Calculated properties

Task: estimate the r2SCAN ΔSCF on r2SCAN+rVV10 geometries result for a Si atom (in SiH3; bonded to 3 H, and to O of the surface) of reacted trisilylamine (split into H6NSi2 (on Hf) and SiH3 (on O)) on fluorinated monoclinic HfO2(001), with 7.6 bridging F per nm² (coverage 0.95 per nm²) (remark: not checked against measurements; one of several forms of this termination; the surface is metastable, as it has a lower form; other products may be lower).
Answer: Si 2p3/2 CLS (reference: Si bonded to 3 H and N in SiH₃(NSi₂H₆) gas) 0.24 eV, silicon 2p3/2 initial-state core-level shift relative to Si bonded to 3 H and N in gaseous SiH₃(NSi₂H₆) 1.35 eV and ΔBE_final(Si 2p3/2) vs. gas-phase SiH₃(NSi₂H₆), Si with 3 H and N neighbours -1.11 eV

Q: What does harmonic transition-state theory on rev-vdW-DF2 give for the reaction Ir(cod)(Cp)* → Ir(cod)* + (Cp)* on Ir(100) (cod: 1,5-cyclooctadiene) (remark: this method missed its lab check on barriers; DFT didn't follow the whole path)?
A: The lg(k_fwd/s⁻¹) at 200 °C is 10.1, the lg(k_fwd/s⁻¹) at 300 °C is 10.4, the lg(k_fwd/s⁻¹) at 400 °C is 10.7, the base-10 logarithm of the per-site reverse rate constant in s⁻¹ at 300 °C and unit coverages is -23.9 and the log10 of the probability of reaction per surface impingement from the gas at 300 °C is 0.0.

Task: estimate the DD-r2SCAN result for Re(C) in cubic diamond (carbon) (net magnetization 2 μB (q = +1), 1 μB (q = 0)) (remark: such values missed their lab check).
Answer: luminescence band width at 0 K for capture of an electron by the defect with charge +1 0.14 eV and emission linewidth at 0 K for hole capture by the 0 charge state 0.14 eV

Q: What does optB88-vdW on rev-vdW-DF2 geometries give for an ordered monolayer of the alcohol C18H38O (R-OH → RO* + H*, R = octadecyl, H* on a surface anion) on clean (11̄02) facet of α-phase Al₂O₃ (molecules packed at 2.74 per nm², 2 to a cell) (remark: not checked against measurements)?
A: The ΔE_rxn per molecule (vs uncoated surface + gas, negative if favourable) is -3.83 eV.

Task: estimate the r2SCAN-D4//ωB97X-D3(BJ) result for the pre-reactive complex for gas-phase ligand exchange between AlH(CH₃)Cl and BH₃ to form AlH₂Cl and BH₂CH₃ (multiplicity = 1) (remark: not checked against measurements).
Answer: enthalpy relative to the separated reactants at 298 K -179.0 kJ mol⁻¹

Task: estimate the rev-vdW-DF2 result for dissociation of adsorbed Al(CH₃)Cl into Al(CH₃)* and Cl* on Al-terminated NiAl(100) (remark: this method missed its lab check).
Answer: activation energy from the adsorbed reactant 0.11 eV

Task: estimate the HSE06 on r2SCAN geometries result for an O atom (bonded to 1 Ga and 2 Zn; 3.97 Å from the defect) at interstitial H (charge -1; as a hydroxyl; nearest metals Zn at 2.4 Å, Zn at 2.5 Å, Zn at 2.5 Å, Ga at 2.5 Å and Zn at 2.9 Å) in amorphous indium gallium zinc oxide with an atomic ratio of In:Ga:Zn = 1:1:2 (remark: such values missed their lab check; a learned potential made the glass; it may ionize in a larger cell; metals trap two of the electrons, and in HSE06 such forms are almost never as stable as charge +1; the sign means little, as η is near 1).
Answer: NQCC C_Q for ¹⁷O 3.46 MHz

Task: estimate the r2SCAN meta-GGA result for bromine trapped by the silicon vacancy in Ni₃Si (trinickel silicide) [Pm3̄m, cubic] (bromine with 12 Ni in its first coordination shell) (remark: not checked against measurements; the small cell strains the interstitial, raising its energy).
Answer: vacancy trapping energy of interstitial bromine neglecting zero-point energy (positive when trapping is favorable) 6.63 eV and vacancy trapping energy of interstitial bromine with zero-point correction (positive when trapping is favorable) 6.64 eV

Q: What does PBEsol on HSE06 geometries give for the (Mg(Ga)–Zn(Ga)) defect complex in wurtzite gallium mononitride [P6₃mc, hexagonal] (charge 0, spin 1, about Cs symmetry, nucleus: Ga with 4 N at 1.92 to 1.95 Å, 1.92 Å from the atom with the most spin, mean of 2 alike) (remark: probably depends on the cell's size; not a gapped ground state in this method; the isotropic part lacks core polarization)?
A: The ⁶⁹Ga isotropic hyperfine coupling is -34.0 MHz and the b(⁶⁹Ga) (axial hf term, A∥ = a + 2b) is -0.71 MHz.

Task: estimate the r2SCAN on rescaled RPBE geometries result for P at a vacancy trap site in Co (cobalt metal) [P6₃/mmc, hexagonal] (ferromagnetic, P coordinated by 12 Co, including the vacancy formation energy, referenced to PH₃ with H₂ released) (remark: not checked against measurements; this functional tends to overestimate metals' moments).
Answer: solution energy without ZPE correction -0.49 eV and dissolution energy with RPBE zero-point correction -0.70 eV

Task: estimate the r2SCAN+rVV10 result for the reaction Si-OH + H2S → Si-SH + H2O of one molecule with one Si-OH bond in amorphous Si₃₆O₇₅H₆ cell representing SiO₂ with one OH per six silicon atoms (at one 1.62 Å bond picked for a low product, with the attacked Si bonded to 4 O, and the leaving O to 1 H and 1 Si at an angle of 118° to the bond, with the molecule beside it, before it reacts) (remark: the glass is a bond-switching model).
Answer: distance of the departing oxygen atom from the attacked silicon atom 1.61 Å, distance of the molecule's sulfur atom from the attacked silicon atom 4.70 Å, distance between the S of the molecule and the transferred H 1.35 Å and separation between the departing oxygen and the hydrogen being transferred 3.03 Å

Q: What does r2SCAN+rVV10//rev-vdW-DF2 give for the reaction Ru(hfac)2(CO)2(g) → Ru(s) + 13/2 C(s) + 5/2 CF4(g) + 3 CO2(g) + 2 HF(g) (hfac: hexafluoroacetylacetonate) (remark: this method missed its lab check, putting depositions too far uphill)?
A: The reaction energy without zero-point or thermal corrections is -4.20 eV, the reaction free energy at 200 °C with each gas at 1 bar is -8.84 eV, the reaction free energy at 300 °C with each gas at 1 bar is -9.73 eV and the reaction free energy at 400 °C with each gas at 1 bar is -10.61 eV.